{"formula": "gaseous SF3Cl⁺", "case": "doublet, in loosely held pieces, cation of: chlorotrifluorosulfur", "xc": "ωB97X-D3(BJ)", "shortest sulfur–fluorine distance [angstrom]": 1.509, "r(S-Cl) [angstrom]": 2.967}